Simulation summary

| Compound | Space group | Case | Method | Remark | Result |
|---|---|---|---|---|---|
| In8 Mg2 Ni1 | P4/mmm, #123 | neutral V_Mg center, 33-atom simulation cell, with respect to the elemental phases | LDA | doubtful: it includes the strain energy of another functional's geometry | formation enthalpy 0.43 eV |
| N3 Sc2 Y1(100) surface | Pmmn, #59 | 8.1 Å thick | BEEF-vdW | - | E_vac − E_F 3.18 eV |
| NiAs-type titanium(II) selenide | - | Ru_Ti center, substituted fraction x = 1/18 | HSE06 | - | N(E) within ~0.4 eV of E_F 0.483 states/eV per atom |
| Mo1 Pd2 Pt2 W1 | Pmm2, #25 | - | mBEEF | - | N(E) within ~0.4 eV of E_F 0.563 states/eV per atom |
| TlCuTiTe3 | P21/m | - | r2SCAN+SOC | doubtful: the gap is so narrow that the bands may be crossed or inverted | calculated band gap E_g 0.08 eV |
| Cd3 Mg3 S4 Te2 | Cm, #8 | neutral V_S center (site 3 of 4), 36-atom simulation cell, with respect to the elemental phases | HSE06 | doubtful: it includes the strain energy of another functional's geometry | formation enthalpy 3.02 eV |
| Ir1 Pt2 Ti1 | P4/mmm, #123 | Au_Pt center, substituted fraction x = 1/16 | TM | - | N(E) within ~0.4 eV of E_F 0.500 states/eV per atom |
| Ag3PTe2S2 | Pc | - | HSE06 | - | calculated band gap E_g 1.67 eV |